Calculated properties

Within r2SCAN+rVV10 with HSE06 band edges, calcium ferrite-type strontium indate (001) on trigonal lanthanum oxide (0001) is found to have a barrier height for holes going from SrIn2O4 to La2O3 of -0.318 eV and a barrier height for electrons going from La2O3 to SrIn2O4 of -2.10 eV.
Experiment gives the interface of Si with InAs a valence band offset of 0.15 eV (in size, photoemission). cubic indium arsenide (100) on cubic silicon(100) was studied in r2SCAN+rVV10 with HSE06 band edges, where its barrier height for holes going from InAs to Si equals -0.00800 eV and its barrier height for electrons going from Si to InAs equals -0.833 eV.